Simulation summary

compound; space group; system; method; result; lab value
KCl2F; No. 160; -; r2SCAN+rVV10; volume 27.3 Å³ per atom; -
Ca3Mg; No. 221; -; r2SCAN+rVV10; net moment 0.00 μB per atom; -
LiCuH3; Pm-3m; -; linear response in PBEsol; electron-phonon coupling λ 0.77; -
Cs2LiPS4; No. 15; temperature: 300; r2SCAN meta-GGA; "lattice thermal conductivity in its best direction at 300 K by the Boltzmann equation in r2SCAN 0.71 W/(m K); mean lattice thermal conductivity with one isotope of each element at 300 K by the Boltzmann equation in r2SCAN 0.56 W/(m K); share of the heat-carrying phonons' scattering that is by four-phonon collisions at 300 K by the Boltzmann equation in r2SCAN 18 %; free path beyond which half of the heat is carried at 300 K by the Boltzmann equation in r2SCAN 5.4 nm"; -
osmium tetraphosphide (OsP4); No. 12; -; r2SCAN meta-GGA; "density 5.68 g/cm³; energy above competing phases 486 meV/atom; cohesive energy 4.31 eV/atom; states at Fermi level 0.10 per eV per atom"; OsP4 (r (CdP4 type), P21/c): density = 6.78 g/cm³ (298 K, X-ray density)
Cu3TaTeSe3; No. 160; -; r2SCAN+rVV10; volume 23.0 Å³ per atom; -
zinc aluminum telluride (ZnAl2Te4); No. 82; -; r2SCAN meta-GGA; "density-of-states mass of the holes 2.363 mₑ; holes' distance to the next band at their edge 0.00 eV; complexity factor of the electrons 2.8"; -
RhCuBe2; P4/mmm; -; r2SCAN meta-GGA; "lowest plasma frequency of any direction 5.52 eV; highest plasma frequency of any direction 7.21 eV; root-mean-square Fermi velocity 7.80 10⁵ m/s; resistivity times mean free path 9.4 10⁻¹⁶ Ω m²; resistivity times mean free path, along the best axis 8.1 10⁻¹⁶ Ω m²; resistivity times mean free path, along the worst axis 13.9 10⁻¹⁶ Ω m²"; -